N2 on C6H6-precovered Mo(110) (1.7 C6H6/nm²), 1.75 nm² cell | optB88-vdW//rev-vdW-DF2 (remark: the same calculation in rev-vdW-DF2 missed its lab check on clean surfaces) | adsorbate binding energy (negative = attractive) -1.53 eV